With DFT-r2SCAN, we obtain for Sr₁₂Zn₆In (Im-3) a Bader partial charge averaged over Sr sites of 1.11 e, a Bader partial charge averaged over Zn sites of -1.59 e and a Bader partial charge averaged over In sites of -2.87 e.
Calculations on Ti5Si2P2 (Cmce) with DFT-r2SCAN yield a Bader partial charge averaged over Ti sites of 1.30 e, a Bader partial charge averaged over Si sites of -1.53 e and a Bader partial charge averaged over P sites of -1.73 e.
With DFT-r2SCAN, we obtain for BaPo(BO3)2 (R-3) a Bader partial charge averaged over Ba sites of 1.69 e, a Bader partial charge averaged over B sites of 2.41 e, a Bader partial charge averaged over Po sites of 2.57 e and a Bader partial charge averaged over O sites of -1.51 e.
With DFT-r2SCAN, we obtain for Ca2MgNiGa6 (P-3m1) a Bader partial charge averaged over Ca sites of 1.36 e, a Bader partial charge averaged over Mg sites of 1.53 e, a Bader partial charge averaged over Ni sites of -0.71 e and a Bader partial charge averaged over Ga sites of -0.59 e.